RPBE ΔSCF on r²SCAN+rVV10 geometries gives a Si atom (bonded to 4 H, and to 2 Ni of the surface) of intact adsorbed SiH4 on NiSi(010) (clean surface, Pnma indexing, b = shortest axis) (0.89 nm⁻² coverage) (remark: not checked against measurements; the thin slab distorts; the surface is metastable, as it has a lower form; at best metastable, as a reacted form is lower) a Si 2p3/2 binding energy shift relative to Si bonded to 4 H in gas-phase SiH4, with the work function of the adsorbate-free surface added of -2.37 eV.